Computed values

Task: estimate the DFT-PBEsol result for Zn2CdSTe2 (C222, No. 21).
Answer: lowest zone-center optical phonon frequency (negative if imaginary) 17.63 cm-1

Task: estimate the DFT-r2SCAN result for ScB6As7 (R3, No. 146) (on the lattice of AlB6As7).
Answer: single-crystal elastic constant C33 265.0 GPa, single-crystal elastic constant C44 44.97 GPa, Poisson's ratio (Voigt–Reuss–Hill average) 0.330, polycrystalline longitudinal sound velocity 6.269 km s⁻¹, vt (polycrystal) 3.157 km s⁻¹ and ΘD (elastic) 428.3 K